Computed values

Task: estimate the DFT-HSE06 result for CrO₄Sr (Pnma).
Answer: median photon energy of the optical transitions 7.635 eV